ReNCl₂ (Imm2) was studied in rev-vdW-DF2, where its enthalpy of formation equals -0.4 eV per atom.

Within r2SCAN, Sr₂CuSbO₆ (I4/m) is found to have a largest local moment of 0.99 μ_B, a μ_0M_s of 0.00 T and a FM stabilisation energy against the most favourable competing order of -57 meV per magnetic atom.

Within r2SCANh, HfTi₂O₆ (P-3) is found to have an enthalpy of formation of -3.5 eV per atom.

SrY₂Te₄ (P2/m) was studied in r2SCAN+rVV10, where its volume per atom equals 36 Å3/atom.

Within HSE06, half-Heusler hafnium nickel tin is found to have a calculated smallest valence-to-conduction band separation at the same k-point of 1.50 eV.

Within r2SCAN, Co₇Pt (Fmm2) is found to have a largest local moment of 1.99 μ_B, a μ_0M_s of 1.69 T, a magnitude of the spin polarization at the Fermi level of 66 % and a FM stabilisation energy against the most favourable competing order of 130.2 meV per magnetic atom.

PrMnCo₄ (F-43m) was studied in r2SCAN, where its enthalpy of formation equals 0.0 eV per atom.

ZrVTe (P4/nmm) was studied in r2SCAN+rVV10, where its largest local moment equals 2.13 μ_B, its μ_0M_s equals 0.00 T, its magnitude of the spin polarization at the Fermi level equals 0.0 % and its FM stabilisation energy against the most favourable competing order equals -234 meV per magnetic atom.